First-principles data

CrB-type YSi by LAK (remark: not checked against measurements) => ballistic conductance per area (across the (111) plane) 0.514 ×10¹⁵ S/m², ballistic conductance per area (mean over all planes) 0.419 ×10¹⁵ S/m²
C40 NbSi$_{2}$, r2SCAN structure by GGA-PBEsol => ballistic conductance per area (across the (0001) plane) 0.359 ×10¹⁵ S/m², ballistic conductance per area (across the (10-10) plane) 0.355 ×10¹⁵ S/m², ballistic conductance per area (across the (11-20) plane) 0.365 ×10¹⁵ S/m², ballistic conductance per area (across the (10-11) plane) 0.382 ×10¹⁵ S/m²
Zr2Si in I4/mcm, r2SCAN structure by GGA-PBEsol => ballistic conductance per area (across the (001) plane) 0.538 ×10¹⁵ S/m², ballistic conductance per area (across the (100) plane) 0.312 ×10¹⁵ S/m², ballistic conductance per area (across the (110) plane) 0.307 ×10¹⁵ S/m², ballistic conductance per area (across the (101) plane) 0.477 ×10¹⁵ S/m², ballistic conductance per area (across the (111) plane) 0.440 ×10¹⁵ S/m²
SrRh$_{2}$As$_{2}$ in I4/mmm, tetragonal, r2SCAN structure by LAK => ballistic conductance per area (across the (001) plane) 0.439 ×10¹⁵ S/m², ballistic conductance per area (across the (100) plane) 0.496 ×10¹⁵ S/m², ballistic conductance per area (across the (110) plane) 0.524 ×10¹⁵ S/m², ballistic conductance per area (across the (101) plane) 0.502 ×10¹⁵ S/m², ballistic conductance per area (across the (111) plane) 0.526 ×10¹⁵ S/m²
YIr3B2 in P6/mmm, r2SCAN structure by GGA-PBEsol => ballistic conductance per area (across the (0001) plane) 0.693 ×10¹⁵ S/m², ballistic conductance per area (across the (10-10) plane) 0.340 ×10¹⁵ S/m², ballistic conductance per area (across the (11-20) plane) 0.342 ×10¹⁵ S/m², ballistic conductance per area (across the (10-11) plane) 0.626 ×10¹⁵ S/m²
ZrSb$_{2}$ in Pnnm, orthorhombic, r2SCAN structure, axes c < a < b by GGA-PBEsol => ballistic conductance per area (across the (001) plane) 0.0977 ×10¹⁵ S/m², ballistic conductance per area (across the (100) plane) 0.0724 ×10¹⁵ S/m², ballistic conductance per area (across the (010) plane) 0.128 ×10¹⁵ S/m², ballistic conductance per area (across the (110) plane) 0.0916 ×10¹⁵ S/m², ballistic conductance per area (across the (101) plane) 0.0967 ×10¹⁵ S/m², ballistic conductance per area (across the (011) plane) 0.100 ×10¹⁵ S/m²
TiN by HSE (remark: not checked against measurements) => ballistic conductance per area (across the (001) plane) 1.14 ×10¹⁵ S/m², ballistic conductance per area (across the (110) plane) 1.27 ×10¹⁵ S/m², ballistic conductance per area (across the (111) plane) 1.33 ×10¹⁵ S/m², ballistic conductance per area (mean over all planes) 1.26 ×10¹⁵ S/m²
Hf$_{4}$Al$_{3}$ in P6/mmm, hexagonal, r2SCAN structure by HSE => ballistic conductance per area (across the (0001) plane) 0.467 ×10¹⁵ S/m², ballistic conductance per area (across the (10-10) plane) 0.196 ×10¹⁵ S/m², ballistic conductance per area (across the (11-20) plane) 0.200 ×10¹⁵ S/m², ballistic conductance per area (across the (10-11) plane) 0.359 ×10¹⁵ S/m²
Sc4Ir7Si6 in Im-3m, r2SCAN structure by GGA-PBEsol => ballistic conductance per area (across the (001) plane) 0.320 ×10¹⁵ S/m², ballistic conductance per area (across the (110) plane) 0.337 ×10¹⁵ S/m², ballistic conductance per area (across the (111) plane) 0.344 ×10¹⁵ S/m²
ScAu2 in I4/mmm, r2SCAN structure by r2SCAN+SOC => ballistic conductance per area (across the (001) plane) 0.378 ×10¹⁵ S/m², ballistic conductance per area (across the (100) plane) 0.445 ×10¹⁵ S/m², ballistic conductance per area (across the (110) plane) 0.491 ×10¹⁵ S/m², ballistic conductance per area (across the (101) plane) 0.452 ×10¹⁵ S/m², ballistic conductance per area (across the (111) plane) 0.480 ×10¹⁵ S/m²
IrCuAl$_{2}$ in Cmme, orthorhombic, r2SCAN structure, axes a < c < b by r2SCAN+SOC => ballistic conductance per area (across the (001) plane) 0.0618 ×10¹⁵ S/m², ballistic conductance per area (across the (100) plane) 0.111 ×10¹⁵ S/m², ballistic conductance per area (across the (010) plane) 0.102 ×10¹⁵ S/m², ballistic conductance per area (across the (110) plane) 0.116 ×10¹⁵ S/m², ballistic conductance per area (across the (101) plane) 0.103 ×10¹⁵ S/m², ballistic conductance per area (across the (011) plane) 0.0795 ×10¹⁵ S/m²
Ni$_{5}$Ga$_{3}$Sn$_{2}$ in Cmcm, orthorhombic, r2SCAN structure, axes a < c < b by HSE => ballistic conductance per area (across the (001) plane) 0.484 ×10¹⁵ S/m², ballistic conductance per area (across the (100) plane) 0.721 ×10¹⁵ S/m², ballistic conductance per area (across the (010) plane) 0.532 ×10¹⁵ S/m², ballistic conductance per area (across the (110) plane) 0.724 ×10¹⁵ S/m², ballistic conductance per area (across the (101) plane) 0.713 ×10¹⁵ S/m², ballistic conductance per area (across the (011) plane) 0.526 ×10¹⁵ S/m²